Computed values

rSCAN gives L12 Pt3Hf an average DOS within approximately ±0.4 eV of the Fermi level of 0.102 states/eV per atom. HSE gives Bi3Y3La3Te2Se (Cm) (at 2 GPa) an average DOS within approximately ±0.4 eV of the Fermi level of 0.378 states/eV per atom. WC gives ZnNiSr2N (P4/mmm) an average DOS within approximately ±0.4 eV of the Fermi level of 0.650 states/eV per atom. r²SCAN gives Pt3AgMg4Sb4 (P-43m) (remark: doubtful) an average DOS within approximately ±0.4 eV of the Fermi level of 0.292 states/eV per atom and an E_mix (ref. MgPtSb and MgAgSb, both F-43m) of -11.06 meV atom⁻¹. GGA-PBEsol gives ordered Ta0.5Nb1.5GaB (Cm) an average DOS within approximately ±0.4 eV of the Fermi level of 0.363 states/eV per atom, a G_VRH of 104.4 GPa, a Young's modulus (Voigt–Reuss–Hill average) of 260.6 GPa, a frequency of the highest optical mode at Γ in the computed cell of 704.5 cm^-1, an E_mix (ref. Ta2GaB and Nb2GaB, both R3m) of 1.588 meV atom⁻¹ and a ν (Hill average) of 0.247. BEEF-vdW gives Ta3Ti (C2/m) an average DOS within approximately ±0.4 eV of the Fermi level of 1.584 states/eV per atom. WC gives RuSi (R-3m) an average DOS within approximately ±0.4 eV of the Fermi level of 0.154 states/eV per atom. HSE predicts that LaPrSc2Pt4Zn2 (C222) has an average DOS within approximately ±0.4 eV of the Fermi level of 0.513 states/eV per atom, an electron spin polarization in an energy window around EF of 2.56 % and a highest spin moment of any atom of 2.031 Bohr magnetons. SOGGA predicts that MnCa2N2 (C2/m) (remark: not the ground state) has an average DOS within approximately ±0.4 eV of the Fermi level of 0.509 states/eV per atom, an electron spin polarization in an energy window around EF of 33.28 % and a highest spin moment of any atom of 0.845 Bohr magnetons. rVV10 gives Ta3ZrSi2Ge2Te4 (Fmm2) an average DOS within approximately ±0.4 eV of the Fermi level of 0.420 states/eV per atom, a G_VRH of 29.81 GPa, a Young's modulus (Voigt–Reuss–Hill average) of 75.32 GPa, a frequency of the highest optical mode at Γ in the computed cell of 348.8 cm^-1, an E_mix (ref. ZrTa3Si4Te4 and ZrTa3Ge4Te4, both I4mm) of 8.389 meV atom⁻¹ and a ν (Hill average) of 0.263. r²SCAN gives ordered Ta0.5Nb0.5W4Mo (Cm) an average DOS within approximately ±0.4 eV of the Fermi level of 0.406 states/eV per atom, a frequency of the highest optical mode at Γ in the computed cell of 265.7 cm^-1 and an E_mix (ref. NbW4Mo and TaW4Mo, both Amm2) of -0.103 meV atom⁻¹. BLYP predicts that Ti4B3C (Cm) has an average DOS within approximately ±0.4 eV of the Fermi level of 0.524 states/eV per atom. LDA predicts that BiCs2F6 (P-3m1) (remark: doubtful: the average over energy may be far from the value at the Fermi level itself, and can even change the other way) has an average DOS within approximately ±0.4 eV of the Fermi level of 0.303 states/eV per atom. rVV10 gives Hf4TeSe3 (I4mm) an average DOS within approximately ±0.4 eV of the Fermi level of 0.433 states/eV per atom, a G_VRH of 42.31 GPa, a Young's modulus (Voigt–Reuss–Hill average) of 100.5 GPa, a frequency of the highest optical mode at Γ in the computed cell of 202.8 cm^-1, an E_mix (ref. HfTe and HfSe, both P4/nmm) of -0.800 meV atom⁻¹ and a ν (Hill average) of 0.187. WC predicts that GaMg2Si (C2) has an average DOS within approximately ±0.4 eV of the Fermi level of 0.230 states/eV per atom. GGA-PBEsol gives Na2ScMnSe4 (P2/m) an average DOS within approximately ±0.4 eV of the Fermi level of 0.236 states/eV per atom, an electron spin polarization in an energy window around EF of 82.92 %, a G_VRH of 24.95 GPa, a Young's modulus (Voigt–Reuss–Hill average) of 63.61 GPa, a frequency of the highest optical mode at Γ in the computed cell of 264.8 cm^-1 and a highest spin moment of any atom of 3.763 Bohr magnetons.